r2SCAN gives a Ga atom (bonded to 4 O; 2.83 Å from the defect) at an O vacancy (charge 0; the missing O was bonded to 1 Ga and 2 Zn; nearest metals Zn at 1.3 Å, Ga at 1.6 Å, Ga at 2.8 Å, Zn at 2.9 Å and Zn at 3.4 Å) in amorphous In-Ga-Zn oxide (In:Ga:Zn = 1:3:6) (remark: not checked against measurements; a learned potential made the glass; with the core hole its sign may differ) an initial-state Ga 1s core-level shift (CLS) from the mean Ga binding energy in the defect-free film of -0.20 eV and a defect-induced initial-state shift in the Ga 1s binding energy of the same atom of 0.14 eV.
r2SCAN+rVV10 gives the band of the Si-O stretch of OH bonded to Si (mixed with the motion of the slab's own bonds; the higher in wavenumber of 2 such; 2 modes per cell) at the reacting site after the step O-SiMe3* + AlMe3 → O-AlMe2* + SiMe4 (earlier: SiMe3(NMe2) binds at O-H and loses NMe2 as HNMe2) on (101) surface of α-cristobalite SiO2 with 4.9 Q³ silanols/nm² (1.6 nm² cell) (remark: not checked against measurements; the product may have lower forms) a surface-normal component of the infrared intensity per cell of 27 km/mol.
HSE06 gives the Y–N complex (Y_{Zr}–N_{O}) in HfZrO4 (HZO) in Pc (polar orthorhombic phase, Hf and Zr in alternate (001) planes, charge +1, spin 1/2, on the O site with 2 Hf and 1 Zr at a mean 2.11 Å, about C1 symmetry, nucleus: Hf with 6 O at 2.07 to 2.29 Å and 1 N at 2.23 Å, 2.23 Å from the atom with the most spin) a ∫(ρ↑ − ρ↓) dV over the atom's Voronoi cell of 0.014 electrons, a site-projected net spin of p character (PAW sphere) of 0.002 electrons and a d-orbital spin population in the atom's PAW sphere of 0.009 electrons.
RPBE//rev-vdW-DF2 predicts that the reaction HCOOH* → HCOO* + H* on Rh(211) precovered with 1.7 hfac per nm² (1.78 nm² cell, hfac: hexafluoroacetylacetonate) (remark: the layer has a lower arrangement that the search missed; the search may have missed a lower arrangement of the layer; the clean surface's cell may differ in width) has a ΔE_TS relative to the clean surface (gas-phase reference for both) of 0.21 eV.
r2SCAN molecular dynamics predicts that the recoil ejection of Si from the surface of Si(100)-2×1 fully covered by Cl-Si-Si-Cl dimers (kick along the outward normal to the Si atom, which has 4 Si-Si bonds to the surface and lies 3.15 Å below the highest atom, 1.18 nm² cell at 0 K, one trajectory after a recoil of 13.44 eV) has a rise in potential energy 59.55 fs into the simulation of 8.75 eV, a rise in potential energy 75.25 fs into the simulation of 9.85 eV, a rise in potential energy 93.17 fs into the simulation of 10.80 eV, a rise in potential energy 114.98 fs into the simulation of 9.88 eV, a rise in potential energy 142.18 fs into the simulation of 10.30 eV and a rise in potential energy 170.3 fs into the simulation of 11.33 eV.
rev-vdW-DF2 predicts that the elementary step MoO2Cl2* → MoOCl2* + O* on the Si termination of Mo3Si(110) at 7.4 nm⁻² Cl precoverage (1.35 nm² cell) (remark: this method missed its lab check on clean surfaces' barriers; the layer rearranges into a higher form than its reference, and a lower one may exist) has an activation energy from the adsorbed reactant of 0.40 eV and a ΔE_TS relative to the clean surface (gas-phase reference for both) of 1.63 eV.
r2SCAN predicts that wurtzite-structure Al0.67Sc0.33N containing 2.08 at.% magnesium and 2.08 at.% silicon relative to total cations (stress-free, one quasi-random Al30Sc16SiMgN48 cell) (remark: the same calculation in r2SCAN+rVV10 missed its lab check) has an ε_xx^∞ (x ⊥ c) of 4.94 and an electronic dielectric constant along [0001] of 5.19.
r2SCAN gives the recoil ejection of HfF5 from the surface of initially bare amorphous HfO2, then modified (O replaced by 2 F: 5.0 per nm²) (kick along the outward normal to the group HfF5 as a whole with ligands that it shared with its neighbours, which has 1 Hf-F and 4 F-Hf bonds to the surface and whose Hf lies 1.87 Å below the highest atom, 1.19 nm² cell at 0 K) (remark: a learned potential made the glass) a r(Hf–F) of the bond to the substrate prior to the kick of 2.02 Å, an average F-Hf bond length to the surface before the kick of 2.17 Å, a ⟨d(Hf-F)⟩ within the group before the kick of 2.02 Å, a pre-recoil total Bader charge of the fragment of -0.81 e, a Bader charge on the kicked Hf atom before the kick of 2.80 e and a pre-recoil average Bader net charge of the fluorine atoms bonded to it of -0.74 e.
r2SCAN gives a freestanding 1.32 nm thick membrane with (0001) surface orientation, made of NbSi2 (niobium disilicide) in P6222 (6 atomic layers) (remark: not checked against measurements) an excess energy with respect to bulk at 0 K of 0.330 eV atom⁻¹ and an excess energy per unit nominal surface area at 0 K of 2.38 J/m².
HSE06 gives the Sr–N complex (Sr_{La}–N_{O}) in hexagonal lanthanum oxide in P-3m1 (charge +3, spin 1/2, on the O site with 4 La at a mean 2.39 Å, about C1 symmetry, nucleus: La with 6 O at 2.34 to 2.64 Å and 1 N at 3.29 Å, 3.29 Å from the atom with the most spin) (remark: the isotropic part lacks core polarization) a ¹³⁹La A-tensor principal component (smallest in magnitude) of 5.20 MHz, a principal ¹³⁹La hyperfine coupling of second-largest magnitude of 5.28 MHz and a largest-magnitude principal value of the ¹³⁹La hyperfine tensor of 10.7 MHz.
rev-vdW-DF2 predicts that the reaction Ni(iPr-amd)2* → Ni(iPr-amd)* + iPr-amd* on Ni/Si-terminated NiSi(111) precovered with 2.6 Si per nm² (1.54 nm² cell, iPr-amd: N,N'-diisopropylacetamidinate) (remark: this method missed its lab check on clean surfaces' barriers; the surface itself rearranges; the layer rearranges into a higher form than its reference, and a lower one may exist; the path may rise further; only an estimate, as no saddle converged) has an activation energy from the adsorbed reactant of 1.60 eV.
PBEsol on r2SCAN geometries predicts that slip by 1/2[01-1] on (011) in TiGe2 in Fddd (between atomic planes 2.18 Å apart, axes b < a < c) (remark: not checked against measurements) has an unstable stacking energy, atoms relaxed laterally as well as along the fault normal of 1350 mJ/m².